Calculated properties

crystal, symmetry, theory, result, measured
Rb₂GeSi₃O₉, "P6₃/m, no. 176", r²SCAN, per-atom electron population of the occupied Si(3p) states 0.9; Si 3p-band center vs. VBM (occupied states) -4.66 eV; per-atom electron population of the occupied O(2p) states 5.2; O 2p-band center vs. VBM (occupied states) -2.77 eV, -
Rh₄MgYSb₂, "R3̄m, no. 166", r²SCAN, average QTAIM charge of Y 1.74 e; average QTAIM charge of Mg 1.61 e; average QTAIM charge of Rh -0.94 e; average QTAIM charge of Sb 0.20 e, -
La3Ni2Rh2Ge4, Immm, r²SCAN, electric field gradient (EFG) Vzz at rhodium nuclei 1.30 ×10²¹ V/m²; EFG asymmetry parameter η at the Rh site 0.15; electric field gradient (EFG) Vzz at nickel nuclei 5.99 ×10²¹ V/m²; EFG asymmetry parameter η at the Ni site 0.58; magnitude of CQ(Ni) 23.5 MHz; frequency of the uppermost Ni NQR line 12.4 MHz, -
L10 platinum manganese, -, r²SCAN, highest spin moment in any atom-centred sphere 4.04 μB, "ordered moment = 4.3 μB (for Mn, neutron diffraction)"